DFT results

When the reaction N-AlMe2* + NH3 → N-AlMe(NH2)* + CH4 (co-reactant's ligand exchange; following N-H* + AlMe3 → N-AlMe2* + CH4; the grafted Al is bonded to one N and two NH2 of the surface) on β-Si3N4(0001) with 6.0 NH2 and 6.0 NH per nm² (1.50 nm² cell) is calculated with transition-state theory on ωB97M-V//r2SCAN+rVV10 (remark: r2SCAN+rVV10 missed its lab check on barriers), the log10 k_ads→TS (k in s⁻¹) at 300 °C is -3.0 and the log10 k_ads→TS (k in s⁻¹) at 400 °C is -0.8. We ran transition-state theory on r2SCAN+rVV10 on the reaction SiH2Cl* → SiHCl* + H* (decomposition of an adsorbed fragment; the group's H moves to a surface Si atom that is three or more bonds from its site, and its Si atom bonds to a surface C atom that is two bonds from its site) at the two atoms of one dimer (Si-SiH2Cl and Si-Cl) on otherwise clean Si(001) 2×1 surface with one C atom in the nearest equivalent outermost-layer site not bonded to the site (2.36 nm² surface cell) (remark: this method missed its lab check on barriers; a lower path may exist; the reference surface relaxed to a lower form) and found that its log10(k/s⁻¹) at 400 °C is 1.9, its log10(k/s⁻¹) at 600 °C is 4.4, its log10(k/s⁻¹) at 800 °C is 5.9 and its log10(k/s⁻¹) at 1000 °C is 7.0. When the reaction SiH2* → Si* + H2(g) (elimination from an adsorbed fragment; the group's H leaves with one of its own H atoms) bridging neighbouring atoms of two dimers in one row (Ge and Ge) on Ge-terminated Si(001)-(2×1), clean apart from the reaction site, with Ge as the top atomic layer (2.36 nm² surface cell) is calculated with transition-state theory on HSE06-D3(BJ)//r2SCAN+rVV10 (remark: not checked against measurements; the reference surface relaxed to a lower form), the log10(k/s⁻¹) at 400 °C is -0.6, the log10(k/s⁻¹) at 600 °C is 2.7, the log10(k/s⁻¹) at 800 °C is 4.8 and the log10(k/s⁻¹) at 1000 °C is 6.2. When the reaction O-H* + O-InMe2* → (O)2InMe* + CH4 (later ligand exchange; following O-H* + InMe3 → O-InMe2* + CH4; the grafted In is bonded to one O of the surface) on OH-terminated amorphous SiO2 (4.1 OH/nm²) (1.45 nm² surface cell) is calculated with transition-state theory on rev-vdW-DF2//r2SCAN+rVV10 (remark: r2SCAN+rVV10 missed its lab check on barriers; one patch of a glass that a learned potential made), the log10(k/s⁻¹) at 100 °C is 0.9, the log10(k/s⁻¹) at 200 °C is 3.4, the log10(k/s⁻¹) at 300 °C is 4.9 and the log10(k/s⁻¹) at 400 °C is 6.1. When the reaction SiH2CH3* + H* → SiH2* + CH4(g) (elimination from an adsorbed fragment; the group's CH3 leaves with the other site's H) at neighbouring atoms of two dimers in one row (Si-SiH2CH3 and Si-H) on 2×1-reconstructed Si(001), otherwise H-terminated (2.36 nm² surface cell) is calculated with transition-state theory on ωB97M-V//r2SCAN+rVV10 (remark: not checked against measurements), the log10(k/s⁻¹) at 400 °C is -10.1, the log10(k/s⁻¹) at 600 °C is -4.9, the log10(k/s⁻¹) at 800 °C is -1.6 and the log10(k/s⁻¹) at 1000 °C is 0.7. We ran transition-state theory on RPBE//r2SCAN+rVV10 on the reaction O-H* + ZnCl2 → O-ZnCl* + HCl (first ligand exchange) on hydroxylated bixbyite In2O3(111) (3.4 bridging OH nm⁻²) (1.78 nm² surface cell) (remark: r2SCAN+rVV10 missed its lab check on barriers; the products lie above the transition state) and found that its log10 k_ads→TS (k in s⁻¹) at 100 °C is -5.2, its log10 k_ads→TS (k in s⁻¹) at 200 °C is -1.2, its log10 k_ads→TS (k in s⁻¹) at 300 °C is 1.5 and its log10 k_ads→TS (k in s⁻¹) at 400 °C is 3.4. We ran transition-state theory on RPBE//r2SCAN+rVV10 on the reaction PH2C(CH3)3(g) → PHC(CH3)3* + H* (dissociative adsorption; PHC(CH3)3 goes to the Ga atom and H to the As atom) at a threefold atom at the trench's edge and the dimer atom that it bears (bare Ga and bare As) on clean GaAs(001) β2(2×4) (2.55 nm² surface cell) (remark: r2SCAN+rVV10 missed its lab check on barriers) and found that its log10 k_ads→TS (k in s⁻¹) at 400 °C is 4.8, its log10 k_ads→TS (k in s⁻¹) at 550 °C is 6.3 and its log10 k_ads→TS (k in s⁻¹) at 700 °C is 7.3. When the etch step *OH + *OH → *O + H2O(g) (H2O forming from OH and a neighbouring OH; once the site has reacted with 2 HF) on clean TiO2-terminated (001) surface of tetragonal SrTiO3 (1.21 nm² surface cell) is calculated with transition-state theory on rev-vdW-DF2//r2SCAN+rVV10 (remark: not checked against measurements; the initial surface may have a lower form; the products lie above the transition state), the log10(k/s⁻¹) for barrier crossing at 25 °C is 0.8, the log10(k/s⁻¹) for barrier crossing at 250 °C is 6.0 and the log10(k/s⁻¹) for barrier crossing at 600 °C is 8.7.